First-principles data

Formula; System; Functional; Remark; Thermochemical threshold at 0 K [eV]
gas-phase DEA of AlCl₂(Me-amd) giving the AlCl₂⁻ anion and a neutral Me-amd radical; Me-amd: N,N'-dimethylacetamidinato; CCSD(T)//ωB97X-D3(BJ); not checked against measurements; 3.04
gas-phase dissociative ionization e⁻ + GaMe(NMe2) → GaMe + NMe2⁺ (rearranged) + 2 e⁻; -; CCSD(T)//ωB97X-D3(BJ); not checked against measurements; 7.35
gas-phase ion-pair formation e⁻ + MoCl(NCMe)2 → MoCl(NCMe)⁻ (rearranged) + MeCN⁺ + e⁻; NCMe: acetonitrile; CCSD(T)//ωB97X-D3(BJ); "not checked against measurements; some of this molecule's thresholds have a large triples correction"; 12.50
gas-phase dissociative ionization e⁻ + Si(iBu)Cl3 → SiCl3⁺ + iBu + 2 e⁻; -; CCSD(T)//ωB97X-D3(BJ); not checked against measurements; 11.77
gas-phase dissociative electron attachment e⁻ + TePhCl → TePh⁻ + Cl; -; r2SCAN-D4//ωB97X-D3(BJ); not checked against measurements; 0.50
the gas-phase ion-pair formation e⁻ + Hf(SiCl3)(NMe2)3 → Hf(SiCl3)(NMe2)2⁺ (rearranged) + NMe2⁻ + e⁻; -; PBE0-D3(BJ)//ωB97X-D3(BJ); not checked against measurements; 8.99
dissociative electron attachment to gas-phase SbCl₂(NiPr₂) producing SbCl₂⁻ and NiPr₂; -; r2SCAN-D4//ωB97X-D3(BJ); "not checked against measurements; a ground state's spin is unsure"; 0.43
gas-phase ion-pair formation e⁻ + SiMe2(NHtBu) → SiMe2⁻ + NHtBu⁺ (rearranged) + e⁻; -; CCSD(T)//ωB97X-D3(BJ); not checked against measurements; 7.76
gas-phase dissociative ionization e⁻ + PhNMe2 → Ph + NMe2⁺ (rearranged) + 2 e⁻; parent molecule: N,N-dimethylaniline; r2SCAN-D4//ωB97X-D3(BJ); -; 9.64
gas-phase dissociative electron attachment e⁻ + MnCp(C2Me2)(CO) → MnCp(C2Me2)⁻ + CO; C2Me2: 2-butyne; PBE0-D3(BJ)//ωB97X-D3(BJ); "not checked against measurements; a ground state's spin is unsure"; 0.52
the gas-phase dissociative electron attachment e⁻ + MnCp(CO)2(CNMe) → Mn(CO)2(CNMe)⁻ + Cp; CNMe: methyl isocyanide; PBE0-D3(BJ)//ωB97X-D3(BJ); "not checked against measurements; the double hybrid and the other functionals disagree"; 3.07
the gas-phase ion-pair formation e⁻ + PdCl2(tmeda) → PdCl(tmeda)⁺ + Cl⁻ + e⁻; tmeda: tetramethylethylenediamine; ωB97M-V//ωB97X-D3(BJ); not checked against measurements; 6.13
the gas-phase ion-pair formation e⁻ + Cr(CO)5(OH2) → Cr(CO)5⁻ + H2O⁺ + e⁻; -; PBE0-D3(BJ)//ωB97X-D3(BJ); not checked against measurements; 10.92
the gas-phase dissociative ionization e⁻ + ScCl3(py) → ScCl2(py)⁺ + Cl + 2 e⁻; py: pyridine; ωB97M-V//ωB97X-D3(BJ); not checked against measurements; 11.01
the gas-phase dissociative electron attachment e⁻ + CoCp(SMe2) → CoCp⁻ + Me2S; -; PBE0-D3(BJ)//ωB97X-D3(BJ); "not checked against measurements; a structure keeps a stray imaginary mode"; 0.66
gas-phase dissociative ionization e⁻ + GaMe2(NMe2) → GaMe2 + NMe2⁺ (rearranged) + 2 e⁻; -; PBE0-D3(BJ)//ωB97X-D3(BJ); not checked against measurements; 9.15